DFT results

| formula | symmetry | system | theory | E$_{f}$ [eV per atom] |
|---|---|---|---|---|
| WReS$_{3}$Se | Cm | 2D sheet, 1L | rVV10 | -0.43 |